First-principles data

Pt4Ni2Co3 (C2/m) / r²SCAN / cell volume per atom 13 A^3/atom
CuMgSe2O8 (P2_1/c) / r²SCAN / cell volume per atom 13 A^3/atom
Y5PS5 (C2/m) / r²SCAN / cell volume per atom 23 A^3/atom
Rh2PdLi2O6 (C2/m) / r²SCAN / cell volume per atom 10 A^3/atom
Ga4In3Au4 (Immm) / r²SCAN / cell volume per atom 20 A^3/atom
La3HfN4 (Pmn21) / r²SCAN / cell volume per atom 20 A^3/atom
C16H12O3 (P-1) / r²SCAN+rVV10 / cell volume per atom 9 A^3/atom
PtIrMo2 (Pmmm) / r²SCAN / cell volume per atom 15 A^3/atom
VTaAlO6 (P4_2nm) / r²SCAN+U / cell volume per atom 10 A^3/atom
SnW3P6O24 (P1) / r²SCAN+U / cell volume per atom 14 A^3/atom
Mo2WTa8 (C2/m) / r²SCAN / cell volume per atom 17 A^3/atom
Nb4CaSe8 (C2/m) / r²SCAN / cell volume per atom 24 A^3/atom
RbRhS2O8 (C2/m) / r²SCAN / cell volume per atom 14 A^3/atom
AcTeI (Pmmn) / r²SCAN+rVV10 / cell volume per atom 46 A^3/atom
NpNa2O3 (C2/m) / r²SCAN+U / cell volume per atom 14 A^3/atom
Zn2PdTa (P4/mmm) / r²SCAN / cell volume per atom 15 A^3/atom